Simulation summary

[HSE06] an O vacancy near the interface of nitrided SiO2 on the polar faces of 4H-SiC, 5.4 Å into the amorphous SiO2 from interface 2, the C face, (000-1), of 4H-SiC against nitrided SiO2, at a site bonded to 2 Si (remark: one site in one model; the carrier is trapped on other atoms nearby; its rebonding leaves an atom further out short of a bond): d_min(Si–Si) across the vacancy, q = +1 = 4.63 Å, largest Hirshfeld atomic magnetic moment, on C, in charge state +1 = 0.61 μB
[HSE06] silicon vacancy close to the Si(111)/SiO₂ interface, 0.9 Å from interface 1 into the Si, bonds to 1 O and 3 Si (remark: one site in one model; the carrier is trapped on other atoms nearby; its rebonding leaves an atom further out short of a bond): d_min(Si–Si) across the vacancy, q = -1 = 2.54 Å, largest Hirshfeld atomic magnetic moment, on Si, in charge state -1 = 0.43 μB